Q: What does EAM (force field) give for a (110)-oriented AuPd surface [P4/nmm] (t_film = 6.1 Å)?
A: The surface energy σ is 1.29 J m⁻².

Task: estimate the DFT (PBEsol) result for a (100)-oriented ordered Zr₀.₅Hf₀.₅O₂ surface [I4̄m2] (t_film = 6.0 Å) (remark: doubtful: it includes the strain energy of another functional's geometry).
Answer: surface energy σ 1.04 J m⁻²

Task: estimate the DFT (r2SCAN) result for Cu₅Pt [Cmmm].
Answer: a-axis length 3.692 Å, unit cell dimension b 10.79 Å, c-axis lattice parameter 3.675 Å, density ρ 11.63 g/cm^3, average distance from each atom to its closest neighbor 2.544 Å and shortest interatomic distance 2.516 Å

In the lab, undoped SiC (beta, F-43m) shows a band gap of 2.4 eV.
Task: estimate the DFT (PBE) result for a neutral interstitial lithium atom in 3C-SiC (simulation box of 32 atoms) (remark: doubtful: the moment doesn't fit the electron count, so bands are partly filled on this k-mesh).
Answer: calculated largest spacing between adjacent energy levels near the Fermi level 1.226 eV and calculated energy separation between the highest filled and lowest empty states 0.000 eV